orthorhombic RbGdNiO3 (space group Cmcm, No. 63) by r2SCAN+U => electron effective mass 7.00 electron masses
monoclinic Ag5Zn2Ga5 (space group C2/m, No. 12) by r²SCAN (remark: metallic, and in good metals electrons carry most of the heat) => bulk over shear modulus 3.69, longitudinal sound speed 3.54 km/s, transverse sound speed 1.58 km/s, mean sound speed 1.78 km/s, Debye temperature 204 K, minimum lattice thermal conductivity 0.55 W/(m K)
orthorhombic Sc3SbTe2 (space group Immm, No. 71), 121Sb Mössbauer parameters by r2SCAN+rVV10 => isomer shift against InSb (Sb) 1.67 mm/s, quadrupole coupling (Sb) -1.40 mm/s, field gradient Vzz (Sb) 3.19 ×10²¹ V/m², field gradient's asymmetry (Sb) 0.27
monoclinic Rb4Pu3O10 (space group P21/c, No. 14) by r2SCAN+U => nearest neighbours (Pu–O) 1.90 Å, nearest neighbours (Rb–O) 2.92 Å
CaLaPd4Ge2 (space group P-6m2) by r²SCAN => states at the Fermi level per eV per atom of its element (Ca 3d) 0.24, states at the Fermi level per eV per atom of its element (La 5d) 0.75, states at the Fermi level per eV per atom of its element (La 4f) 0.087, states at the Fermi level per eV per atom of its element (Pd 4d) 0.28, states at the Fermi level per eV per atom of its element (Ge 4s) 0.037, states at the Fermi level per eV per atom of its element (Ge 4p) 0.74
tetragonal Ca2Ni4ZnGa3 (space group P-4m2, No. 115) by r²SCAN => field gradient Vzz (Ca) 0.70 ×10²¹ V/m², field gradient's asymmetry (Ca) 0.29, quadrupole coupling size (Ca) 0.686 MHz, highest NQR line (Ca) 0.146 MHz, field gradient Vzz (Zn) 1.73 ×10²¹ V/m², field gradient's asymmetry (Zn) 0.00
PaFeSi (space group Cmcm) by r²SCAN => electrons per atom (filled shells, Pa 6d) 3.3, band centre from the Fermi level (filled shells, Pa 6d) -3.13 eV, electrons per atom (filled shells, Pa 5f) 1.7, band centre from the Fermi level (filled shells, Pa 5f) -1.55 eV, electrons per atom (filled shells, Fe 3d) 6.9, band centre from the Fermi level (filled shells, Fe 3d) -2.15 eV
Ti3PSe3 (space group I4132) by r²SCAN => plasma frequency 0.75 eV, rms Fermi velocity 1.36 ×10⁵ m/s, resistivity times mean free path 130 ×10⁻¹⁶ Ω m²
olivine Mn2GeS4 by r²SCAN => gap slope with pressure -49.5 meV/GPa, calculated gap slope with log volume 2.92 eV, calculated least direct gap slope with log volume 3.09 eV, log moment slope with log volume 0.18, hydrostatic bulk modulus 59.0 GPa
trigonal CsYNiCl6 (space group P312, No. 149) by r2SCAN+U+rVV10 => nearest neighbours (Ni–Cl) 2.43 Å, nearest neighbours (Y–Cl) 2.63 Å, nearest neighbours (Cs–Cl) 3.42 Å
monoclinic ZnNiScO4 (space group C2/c, No. 15) by r2SCAN+U => mean Bader charge (Zn) 1.35 e, mean Bader charge (Ni) 1.43 e, mean Bader charge (Sc) 2.08 e, mean Bader charge (O) -1.22 e
cubic ZrAgAuZn (space group F-43m, No. 216) by r²SCAN => unscreened plasma energy of free electrons 4.26 eV, lowest plasmon 12.90 eV, interband onset 0.40 eV, plasmonic quality −ε1/ε2 at 633 nm 0.04, sunlight absorbed by an opaque piece 47 %, daylight through a 10 nm film 33 %